Calculated properties

We ran r2SCAN on an In atom (neighbours O at 2.04, 2.15, 2.25, 2.25 and 2.44 Å; H at 1.77 Å; nearest metal Ga at 3.29 Å; 1.77 Å from the defect) at interstitial H (charge -1; as H on metal; nearest metals In at 1.8 Å, Ga at 2.5 Å, Ga at 2.8 Å, Ga at 2.9 Å and Ga at 3.0 Å) in indium gallium oxide (amorphous, 2 In per 1 Ga) (remark: such values missed their lab check, which had only other elements; a learned potential made the glass; usually not the lowest form at this charge; includes a lasting rearrangement of the glass) and found that its quadrupole coupling C_Q of ¹¹⁵In is -446 MHz and its field-gradient asymmetry η is 0.61.

When an In atom (bonded to 5 O; to 6 O without the defect; 3.00 Å from the defect) at an O vacancy with one H 2.8 Å away (charge -1; as H on metal; the missing O was bonded to 3 In; the metals nearest to the vacant site are In at 1.4 Å, Zn at 2.0 Å, Zn at 2.4 Å, In at 2.5 Å and Zn at 3.2 Å) in amorphous In-Zn oxide (In:Zn = 2:1) is calculated with HSE06 on r2SCAN geometries (remark: such values missed their lab check, which had only other elements; a learned potential made the glass; the structure isn't a minimum in HSE06; it may ionize in a larger cell; metals trap two of the electrons, and in HSE06 such forms are almost never as stable as charge +1), the quadrupole coupling C_Q of ¹¹⁵In is 225 MHz.